| crystal | system | method | total Bader charge of the atoms originally in the adsorbate [e] | work function shift upon adsorption [eV] |
|---|---|---|---|---|
| SiH₄ on O-precovered Ru(0001) (quarter monolayer, hcp hollows, 2×2 periodicity) | coverage 0.99 per nm², reacted: split into SiH2 (on Ru) and 2 × H (on Ru), 2 Si-H bonds opened | r²SCAN+rVV10 | 0.23 | -0.28 |